{"formula": "alpha-tellurium dioxide", "case": "Pt_{Te}", "xc": "hybrid DFT (HSE06)", "remark": "this charge state isn't settled", "nearest-neighbour Pt–O distance, charge state +4 [Å]": 1.89, "Δr(Pt) from the lattice site, q = +4 [Å]": 0.82, "nearest-neighbour Pt–O distance, charge state +3 [Å]": 1.89, "Δr(Pt) from the lattice site, q = +3 [Å]": 0.86, "nearest-neighbour Pt–O distance, charge state +1 [Å]": 1.78, "Δr(Pt) from the lattice site, q = +1 [Å]": 0.36}